CuIrS2, (11-20) thin film, about 14 Å thick (on the ordered crystal's own axes) / PBEsol / computed smallest direct gap: 0.220 eV